First-principles data

We ran PBEsol on r2SCAN geometries on Ca migration by the vacancy mechanism in OsAl in Pm-3m (on Al's site, paired with a vacancy of Al) (remark: not checked against measurements; an upper bound; activation energies built on it missed their lab check) and found that its barrier to long-range 3D migration is 4.44 eV and its E_saddle,max (solute hops) − E_min (solute–vacancy pair) is 3.28 eV. When diffusion of the pair of substitutional B and a vacancy on Si sites in bulk fluorite CoSi2 is calculated with RPBE (remark: not checked against measurements), the activation energy for migration is 1.35 eV. When Mg migration by the vacancy mechanism in Hf in P63/mmc (on Hf's site, paired with a vacancy of Hf) is calculated with RPBE on r2SCAN geometries (remark: not checked against measurements), the barrier to migration parallel to the (001) plane is 0.93 eV, the upper bound on the migration barrier for three-dimensional diffusion is 1.04 eV, the E_saddle,max (solute hops) − E_min (solute–vacancy pair) is 0.84 eV and the impurity–vacancy binding energy (positive if attractive) is 0.02 eV. When diffusion of interstitial vanadium in WSi2 in I4/mmm is calculated with PBEsol on r2SCAN geometries (remark: not checked against measurements), the barrier to migration parallel to the (001) plane is 0.87 eV and the barrier to long-range 3D migration is 1.92 eV. We ran optB86b-vdW on r2SCAN geometries on Na migration by the vacancy mechanism in Nb4N3 in I4/mmm (on Nb's site, paired with a vacancy of Nb) (remark: not checked against measurements; activation energies built on it missed their lab check) and found that its barrier to migration parallel to the (001) plane is 3.43 eV, its upper bound on the migration barrier for three-dimensional diffusion is 4.66 eV and its E_saddle,max (solute hops) − E_min (solute–vacancy pair) is 2.53 eV. When diffusion of the interstitial C along the coincidence interface of Si-terminated CoSi2(111) with N-terminated WC-type TaN(0001) (lattices matched 7:12 by surface cells, in-plane rotation 10.9°, TaN lattice strained to fit by -2.2% and -2.2%) is calculated with r2SCAN meta-GGA (remark: this method missed its lab check; an idealized interface; a lower structure may exist; the clean interface may be only metastable), the migration energy along [-101] is 3.22 eV and the migration energy along [1-21] is 3.22 eV. When vacancy-mediated La diffusion in TiN in Fm-3m (on the Ti sublattice, in a pair with one Ti vacancy) is calculated with PBEsol on r2SCAN geometries (remark: not checked against measurements; activation energies built on it missed their lab check), the barrier to long-range 3D migration is 3.58 eV and the E_saddle,max (solute hops) − E_min (solute–vacancy pair) is 2.33 eV. When diffusion of interstitial Os in WC in P-6m2 is calculated with PBEsol on r2SCAN geometries (remark: not checked against measurements), the barrier to migration parallel to the (001) plane is 0.83 eV, the upper bound on the migration barrier for three-dimensional diffusion is 4.11 eV and the dissolution energy of Os at the rate-limiting saddle point (reference: bulk osmium) is 12.67 eV. We ran optB86b-vdW on r2SCAN geometries on vacancy-mediated Y diffusion in Ir in Fm-3m (on the Ir sublattice, in a pair with one Ir vacancy) (remark: not checked against measurements) and found that its barrier to long-range 3D migration is 2.41 eV, its E_saddle,max (solute hops) − E_min (solute–vacancy pair) is 0.87 eV and its impurity–vacancy binding energy (positive if attractive) is 0.39 eV. We ran r2SCAN meta-GGA on vacancy-mediated La diffusion in ScAl in Pm-3m (starting from an La_Al–V_Al pair, whose minimum-energy arrangement puts La on the Sc sublattice) (remark: not checked against measurements; the whole cell distorts, so it may depend on the cell's size; an upper bound; activation energies built on it missed their lab check) and found that its barrier to long-range 3D migration is 3.19 eV and its E_saddle,max (solute hops) − E_min (solute–vacancy pair) is 2.03 eV. We ran r2SCAN meta-GGA on diffusion of the pair of substitutional S and a vacancy on Si sites along the Σ11 (113)[1-10] symmetric tilt grain boundary in fluorite NiSi2 (remark: not checked against measurements) and found that its migration energy along [1-10] is 1.76 eV, its migration energy along [33-2] is 2.98 eV, its lowest activation energy for migration along the boundary minus that in the bulk is 0.20 eV and its migration barrier in the easiest direction minus the bulk's, plus the segregation energy is -1.18 eV. When diffusion of interstitial Na in TiTaN2 in I4_1/amd (ordered alloy) is calculated with PBEsol on r2SCAN geometries (remark: not checked against measurements), the migration energy along [100] is 0.82 eV, the barrier to long-range 3D migration is 0.84 eV, the dissolution energy of Na at the rate-limiting saddle point (reference: bulk sodium) is 10.07 eV, the ΔE (true interstitial − most stable form, on a host atom's site) is 0.15 eV and the interstitial migration energy Em along a path that never takes a substitutional site is 0.66 eV. When diffusion of interstitial K in rhombohedral LaAlO3 in R-3c (path: the lowest for long-range travel, charge +1) is calculated with r2SCAN meta-GGA (remark: not checked against measurements), the migration energy barrier is 1.45 eV. We ran PBEsol on r2SCAN geometries on diffusion of interstitial Cd in WN in Pm-3m (remark: not checked against measurements) and found that its barrier to long-range 3D migration is 4.91 eV, its dissolution energy of Cd at the rate-limiting saddle point (reference: bulk cadmium) is 9.32 eV, its ΔE (true interstitial − most stable form, on a host atom's site) is 0.44 eV and its interstitial migration energy Em along a path that never takes a substitutional site is 4.47 eV. We ran PBEsol on r2SCAN geometries on vacancy-mediated Nb diffusion in RuTi in Pm-3m (on the Ru sublattice, in a pair with one Ru vacancy) (remark: not checked against measurements; a structure wasn't relaxed in its final electronic state; an upper bound; activation energies built on it missed their lab check) and found that its barrier to long-range 3D migration is 4.08 eV and its E_saddle,max (solute hops) − E_min (solute–vacancy pair) is 2.53 eV. When diffusion of interstitial S in CuAu-type In0.5Ga0.5As (an ordered alloy, path: the lowest for long-range travel within one plane, charge 0) is calculated with HSE06 hybrid DFT (remark: not checked against measurements), the migration energy barrier is 0.89 eV. We ran r2SCAN meta-GGA on diffusion of the substitutional Ta–V_Al complex along the [1-10]-axis Σ3 (111) symmetric tilt grain boundary of IrAl (CsCl type) (remark: not checked against measurements) and found that its migration energy along [1-10] is 2.42 eV, its migration energy along [11-2] is 2.42 eV, its lowest activation energy for migration along the boundary minus that in the bulk is -1.95 eV and its migration barrier in the easiest direction minus the bulk's, plus the segregation energy is -2.30 eV. When diffusion of the pair of substitutional Ni and a vacancy on Al sites along the (112)[1-10] symmetric tilt grain boundary in θ-CuAl2 is calculated with DFT (PBEsol) (remark: not checked against measurements; the defect's lowest form includes an antisite, and might come apart; a path might leave an antisite behind; a lower path may exist), the migration energy along [1-10] is 1.58 eV, the migration energy along [11-1] is 1.58 eV, the lowest activation energy for migration along the boundary minus that in the bulk is 0.75 eV and the migration barrier in the easiest direction minus the bulk's, plus the segregation energy is -1.57 eV. When Na migration by the interstitial mechanism in Ta4N3 in I4/mmm (vacancy-ordered rock-salt structure) is calculated with optB86b-vdW on r2SCAN geometries (remark: not checked against measurements), the barrier to migration parallel to the (001) plane is 2.35 eV, the barrier to long-range 3D migration is 2.87 eV and the dissolution energy of Na at the rate-limiting saddle point (reference: bulk sodium) is 10.84 eV. When vacancy-mediated Rh diffusion in TaSi2 in P6_222 (on the Ta sublattice, in a pair with one Ta vacancy) is calculated with RPBE on r2SCAN geometries (remark: not checked against measurements; an upper bound; a lower path may be missing; activation energies built on it missed their lab check), the barrier to long-range 3D migration is 5.20 eV and the E_saddle,max (solute hops) − E_min (solute–vacancy pair) is 3.36 eV. We ran optB86b-vdW on r2SCAN geometries on diffusion of interstitial Os in Pd2Si in P-62m (remark: not checked against measurements; the whole cell distorts, so it may depend on the cell's size) and found that its barrier to migration parallel to the (001) plane is 2.30 eV, its barrier to long-range 3D migration is 3.14 eV, its dissolution energy of Os at the rate-limiting saddle point (reference: bulk osmium) is 4.15 eV and its interstitial migration energy Em along a path that never takes a substitutional site is 2.87 eV. When Ir migration by the vacancy mechanism in ZrN in Fm-3m (on N's site, paired with a vacancy of N) is calculated with PBEsol on r2SCAN geometries (remark: not checked against measurements; activation energies built on it missed their lab check), the barrier to long-range 3D migration is 3.49 eV and the E_saddle,max (solute hops) − E_min (solute–vacancy pair) is 2.57 eV. When diffusion of interstitial C in cubic BAs in F-43m (path: the lowest for long-range travel, charge 0) is calculated with HSE06 hybrid DFT (remark: a change of spin could lower the barrier; not checked against measurements), the migration energy barrier is 1.08 eV, the migration volume ΔVm = ∂Em/∂P is 0.6 Å^3, the minimum ∂Em/∂ε_biax over orientations, (001) plane, tensile strain positive is -55 meV/%, the strain derivative of the migration barrier for biaxial strain in the (001) plane (tensile positive), maximum over orientations is 87 meV/%, the smallest signed change in migration barrier per unit tensile strain over all orientations, uniaxial stress along [110] is -99 meV/% and the (∂Em/∂ε)_max over orientations, uniaxial stress along [110], tension positive is 63 meV/%. We ran r2SCAN meta-GGA on diffusion of the O self-interstitial along the (120) twin boundary in monoclinic HfO2 (with charge -2) (remark: this method missed its lab check; no finite-size charge correction; may depend on the cell's width) and found that its in-plane hopping barrier perpendicular to [001] is 1.37 eV and its lowest activation energy for migration along the boundary minus that in the bulk is 0.07 eV.